Calculated properties

GGA-PBEsol run on Nb4MoSi (#65) finished: polycrystalline longitudinal sound velocity = 5.626 km s⁻¹, transverse wave speed c_T in a polycrystalline solid = 2.462 km s⁻¹, θ_D from the mean sound velocity = 326.3 K
MACE-MPA-0 (machine-learned potential) run on CoPSe (#31) (remark: without LO-TO splitting) finished: ω_max(Γ) = 342 cm⁻¹